formula, symmetry, system, functional, remark, result
CH3CCCCH3 adsorbed on Mo(110), -, -, rev-vdW-DF2, this method missed its lab check, ΔEf [CH₄(g)/H₂(g) reference] 2.92 eV
bare Mo(110) versus amorphous Ta2O5 with 4.7 OH per nm², -, "initial uptake of MoF6 with no inhibitor, precursor at 10 Pa", transition-state theory on r2SCAN+rVV10 (no better than guessing on published processes), "this method missed its lab check on sticking probabilities; first steps on ideal surfaces, not a film's selectivity; one patch of a glass that a learned potential made; the slab has a lower form; this approach missed its lab check on selectivity; uptake on Mo(110) may be too high", log10 of the uptake selectivity for Mo(110) over Ta₂O₅ (ratio of rates) at 250 °C 0.0; log10 of the uptake selectivity for Mo(110) over Ta₂O₅ (ratio of rates) at 400 °C 0.0; log10 of the uptake selectivity for Mo(110) over Ta₂O₅ (ratio of rates) at 550 °C 0.2
"initially bare Al(110), after adsorbing 8.9 H per nm²", -, 0.90 nm² cell, r2SCAN+rVV10, "a rebuilt layer, which a real surface needn't reach; from a provisional projection", "initial mean ICOHP of intact Al–Al backbonds, surface Al later bonded to 1 added H -1.98 eV; avg. ICOHP (Al–Al back bonds, intact), after modification, surface Al bound to 1 added H -1.86 eV"
anti-CdI2-type dititanium monoxide, "P3̄m1, No. 164", -, RPBE//rev-vdW-DF2, not checked against measurements, Gf at 200 °C vs. solid Ti and O₂ gas at 1 bar (harmonic) -1.485 eV atom⁻¹; Gf at 300 °C vs. solid Ti and O₂ gas at 1 bar (harmonic) -1.449 eV atom⁻¹; Gf at 400 °C vs. solid Ti and O₂ gas at 1 bar (harmonic) -1.414 eV atom⁻¹
monoclinic hafnium(IV) oxide, "P2₁/c, No. 14", "molybdenum-for-hafnium substitution (MoHf), lowest-energy configuration for each charge state", r2SCAN meta-GGA, the supercell may bias an open shell's anisotropy; not checked against measurements, "lowest principal value of the elastic dipole tensor for q = -1, EF = E_VBM (positive = expansive) -1.4 eV; median eigenvalue of Pij for q = -1 and EF = Ev (positive = lattice expansion) 3.1 eV; largest eigenvalue of the defect force-dipole tensor at charge -1, with the Fermi level at the valence band edge (positive when the defect expands the lattice) 8.0 eV"
amorphous SiO2 with 4.1 OH per nm², -, "(cyclopentadienyl)tris(dimethylamido)hafnium adsorbed on a full inhibitor layer of benzotriazole (bound by benzotriazole + OH* → C6H4N3* + H2O; 2.1 per nm²), less one molecule per cell,, 1.45 nm² cell", rev-vdW-DF2//r2SCAN+rVV10, not checked against measurements; one patch of a glass that a learned potential made; the reference layer relaxed to a lower form; the slab has a lower form, E_ads of the molecule (negative = bound) -0.87 eV
interstitial H near the Si₃N₄/Si(001) interface, -, "distance to interface 1 = 1.5 Å, in a-Si₃N₄, CN(N) = 1 at q = +1, CN(Si) = 1 at q = -1", HSE06 hybrid DFT, one site in one model; this method missed its lab check, "thermodynamic transition level ε(+1/-1) relative to the Si valence band maximum 0.92 eV; EC − Et (+1/-1, Si) 0.20 eV; (+1/-1) charge transition level above the a-Si₃N₄ VBM 2.40 eV; trap depth below the conduction band of amorphous Si₃N₄, +1/-1 transition 2.05 eV"
amorphous InGaZnO₄ with a low mass density of 4.75 g cm⁻³, -, nearest metal to an H on metal at interstitial H (charge -1), r2SCAN meta-GGA, "such values missed their lab check, which had only other elements; a learned potential made the glass; some sites aren't minima in HSE06; some sites include a lasting rearrangement of the glass; most sites probably have a lower form", mean abs(C_Q) of ¹¹⁵In over 10 sites where the atom is In 321 MHz; minimum magnitude of the ¹¹⁵In quadrupolar coupling constant C_Q over 10 In sites 75 MHz; upper end of the range of ¹¹⁵In C_Q magnitudes at 10 indium sites 473 MHz; 1σ scatter of absolute ¹¹⁵In C_Q values over 10 sites occupied by In 145 MHz; size of the quadrupole coupling C_Q of ¹¹⁵In (mean over the 6 sites where it's bonded to 4 O and 1 H) 360 MHz; size of the quadrupole coupling C_Q of ¹¹⁵In (mean over the 3 sites where it's bonded to 5 O and 1 H) 204 MHz
bare Ir(111), -, "N atom (in C2H6N; bonded to 2 C, and to Ir of the surface) of reacted Sn(NMe2)4 (split into C6H18N3Sn (on Ir) and C2H6N (on Ir)), coverage 0.98 per nm²", PBEsol ΔSCF on r2SCAN+rVV10 geometries, not checked against measurements; other products may be lower, "N 1s core-level shift (CLS) from N bonded to 2 C and one Sn in the isolated Sn(NMe2)4 molecule, aligned to the vacuum level by adding the adsorbate-free slab's work function -0.19 eV"
gas-phase dissociation Nb(NtBu)Br → NbBr + NtBu, -, -, r2SCAN-D4//ωB97X-D3(BJ), not checked against measurements, dissociation energy at 0 K 5.29 eV
"reaction C₂H₂(a) → CHC(a) + H(a) on IrSi(011), Si termination, b < a < c axis convention", -, -, harmonic transition-state theory on rev-vdW-DF2, this method missed its lab check on barriers, "log10 of the forward rate coefficient in s⁻¹ at 200 °C 1.5; log10 of the forward rate coefficient in s⁻¹ at 300 °C 3.6; log10 of the forward rate coefficient in s⁻¹ at 400 °C 5.2; log10 of the site-normalized backward rate constant in s⁻¹ at unit coverages, 300 °C 7.4; log10 of the reactive sticking coefficient at 300 °C 0.0"
4H-carborundum, -, "iridium-for-silicon substitution (IrSi), 4H, hex. Si site, net charge +1, 1E+20 defects/cc, excl. free-carrier scattering", HSE06 (partly with r2SCAN force constants) + T-matrix and Boltzmann transport, "the same calculation in r2SCAN missed its lab check on dopants that give free carriers; from a small supercell, whose images affect the defect strongly", average phonon-defect scattering rate at 2 THz due to the mass difference only 4.0 ns⁻¹; average phonon-defect scattering rate at 3 THz due to the mass difference only 50 ns⁻¹; average phonon-defect scattering rate at 4 THz due to the mass difference only 710 ns⁻¹; average phonon-defect scattering rate at 6 THz due to the mass difference only 140 ns⁻¹; average phonon-defect scattering rate at 8 THz due to the mass difference only 63 ns⁻¹; average phonon-defect scattering rate at 12 THz due to the mass difference only 69 ns⁻¹
perovskite-phase SrTiO₃ with 1 scandium substituted for titanium and 1 hydrogen interstitial for every 4 formula units, -, "lowest-energy configuration found, zero stress, space group P1, pseudocubic axes with a ≤ b ≤ c", PBEsol on r2SCAN+rVV10 geometries, this method missed its lab check, a-axis high-frequency permittivity ε∞ 5.62; clamped-ion permittivity along the b axis 5.16; high-frequency relative permittivity parallel to the c axis 5.28
tetragonal (P42/nmc) Hf0.5Zr0.5O2 with Gd on 12.5% of the cation sites and compensating vacancies on 3.12% of the O sites, -, "clamped to the polar phase's (001) plane at -2% biaxial strain, in its own lowest orientation, one quasi-random Hf14Zr14Gd4O62 cell", r2SCAN+rVV10, "the tetragonal cell is distorted, and is tetragonal only on average; nearer to cubic than to tetragonal", V per cation 33.42 Å³; mean in-plane stress (tensile positive) -5.2 GPa
"initially bare Cu(100), after adsorbing 1.0 N per nm²", -, "reaction 1/2 N2(g) → N(surface), 1.01 nm² cell", rev-vdW-DF2//r2SCAN+rVV10, r2SCAN+rVV10 missed its lab check, average reaction energy from zero to this coverage 0.48 eV
"Pca2₁ Hf₀.₅Zr₀.₅O₂ with 3.12% Ca on cation sites, compensated by vacancies on 1.56% of O sites", -, "film orientation (111), +2% biaxial strain, Zr₁₆Hf₁₅CaO₆₃ simulation cell, one quasi-random structure", r2SCAN+rVV10, -, ECN(Ca) 6.0; average first-shell bond length of Ca 2.317 Å; ECN(Hf) 6.6; average first-shell bond length of Hf 2.138 Å; ECN(Zr) 6.5; average first-shell bond length of Zr 2.151 Å